Calculated properties

Compound  Space group  Functional  Result
AmC2NaO6  Pmc21  r2SCAN  energy above hull (E_hull) 0.0 meV per atom; cohesive energy per atom 5.70 eV atom⁻¹; density 5.56 g/cc; energy of formation including the spin-orbit interaction -2.152 eV atom⁻¹
Cl18Nb6Rb2V  R-3  HSE06  calculated energy band gap 1.55 eV
Rh3Ir2Pt3  Immm  r2SCAN  plasma energy 7.17 eV; Fermi-surface rms average of v_F 4.76 ×10⁵ m/s; resistivity–mean free path product (ρλ) 4.98 ×10⁻¹⁶ Ω m²; lowest plasma frequency ω_p 6.65 eV; largest intraband plasma frequency 7.42 eV; ρλ along the most favorable axis 4.62 ×10⁻¹⁶ Ω m²
CsLa2AgS4  Cmcm  r2SCAN+rVV10 shifted to the HSE06 gap  refractive index along the a axis at 589 nm 2.49; n_b(589 nm) 2.41; n_c(589 nm) 2.50
Co2Hf3Sc2  C2/m  r2SCAN  density of states at the Fermi energy 0.65 per eV per atom
Cu3SiY2  Pmm2  r2SCAN  volume-normalised absorption cross-section of a small spherical particle in water over 400–700 nm 31 μm²/μm³; volume-normalised absorption cross-section of a small spherical particle in water over 700–1350 nm 5.5 μm²/μm³
CaPbZn  P63mc  r2SCAN  total DOS at the Fermi energy calculated with SOC 0.13 per eV per atom
AlCuNb  Amm2  r2SCAN  heat of formation -0.33 eV atom⁻¹